DFT results

1. Sr2Co2Si2C (space group C2/m): r2SCAN atomic volume 18.4 Å³ per atom
2. CoGaAlO4 (space group P41): HSE06 size of the largest magnetic moment inside any cobalt atomic sphere 2.60 Bohr magnetons
3. Mg2AuInSe4 (space group I-42m): r2SCAN+rVV10 atomic volume 26.5 Å³ per atom
4. NiZn15 (space group P-6m2): r2SCAN second-order elastic constant C11 157 GPa, second-order elastic constant C12 69.6 GPa, second-order elastic constant C13 80.6 GPa, second-order elastic constant C33 169 GPa, second-order elastic constant C44 67.8 GPa
5. lead bromide iodide (space group Pnma): r2SCAN shifted to the HSE06 gap with spin–orbit coupling RI (long-wavelength limit) 2.63, ion-clamped dielectric constant 6.94, index of refraction n for 589 nm light 2.95, long-wavelength refractive-index anisotropy 0.170, birefringence at a wavelength of 589 nm 0.273, direct optical absorption onset E_onset at 1 μm⁻¹ 2.65 eV
6. TaFe4In (space group F-43m): r2SCAN atomic volume 13.8 Å³ per atom
7. Na6AlF12 (space group R-3): r2SCAN effective mass of conduction electrons within the a–b plane 4.3 m_0, m_e*[001] 3.0 m_0
8. Na3AsF6 (space group P21/c): r2SCAN electron effective mass at 7° from the c axis 1.5 m_0, conduction-band effective mass along b 1.9 m_0, effective mass of electrons at an angle of 7° to the normal of the (100) plane 2.2 m_0
9. Mg2SnGeN4 (space group Pmn21): r2SCAN compression modulus 148 GPa
10. palladium metaarsenate (space group P-31m): r2SCAN electron effective mass for density of states calculations 8.1 m_0, conduction-band effective DOS at 300 K 5.7e+20 per cm³, energy separation to the next conduction band of the same spin 0.14 eV, effective mass of holes 5.0 m_0, density-of-states mass m_d* for holes 15 m_0, effective DOS N_v (T = 300 K) 1.4e+21 per cm³
11. LaPd6Al12 (space group R-3m): r2SCAN wavelength of the dip in reflectivity 670 nm, R at the reflectance dip 56 %
12. CsBa2YBr8 (space group P2/m): r2SCAN+rVV10 E_above_hull 93 meV atom⁻¹, cohesive energy E_c 4.05 eV per atom, calculated density 4.18 g/cm^3